Calculated properties

orthorhombic silver dicyanamide (AgC2N3) [Cmcm] / r²SCAN (remark: doubtful) / harmonic mean of the directional hole effective masses 1.092 m_0
rhombohedral LiAg2InCl6 (lithium silver indium chloride) [R3] / r²SCAN / formation energy from the elements -1.20 eV atom⁻¹
orthorhombic Ba2Cu2BiAs (barium copper bismuth arsenide) [Pmmn] / GGA-PBEsol / configurational energy relative to the ordered P-6m2 structure containing 0% unlike pairs -17.66 meV atom⁻¹
rhombohedral intermetallic Zr2RhCo [R-3m] / PET-OMat-S (machine-learned potential) / formation energy from the elements -0.51 eV atom⁻¹
orthorhombic Sc4Bi3Se (scandium bismuth selenide) [Cmmm], ordered variant in P2/m / r²SCAN / density of states within about 0.4 eV of the Fermi energy 0.397 states/eV per atom / energy relative to the Cmmm ordering 0.000 meV atom⁻¹
orthorhombic intermetallic Au4Cu3 [Immm] / GGA-PBEsol / formation energy from the elements -0.05 eV atom⁻¹
Rb2RuI6 [Fm-3m] / PBEsol+SOC / largest atomic spin magnetic moment 1.157 μB / maximum absolute local orbital moment 0.274 μB
monoclinic Mo3 S1 Se5 [Cm], (001)-plane biaxial strain: +1.5%, cell clamped out of plane / MACE-MPA-0+D3(BJ) (machine-learned potential) / E_strain 3.970 meV atom⁻¹ / average of the two in-plane principal stresses (tension taken as positive) 2.050 GPa